Simulation summary

- Mo(110) (clean surface), surface Mo atom (bonded to 10 Mo, and to 2 C of the adsorbate; level with the adsorbate-free surface's top heavy atom) beside intact adsorbed W(CO)6, adsorbate coverage of 0.89 per nm²: RPBE ΔSCF on r²SCAN+rVV10 geometries (remark: its lab check passed, but had no case like this; partly dissociated, with a bond stretched by over 18%) BE(Mo 3d5/2) relative to the Fermi edge with single-line experimental calibration 227.59 eV, binding energy offset of the molybdenum 3d5/2 photoemission peak from the substrate's own peak -0.31 eV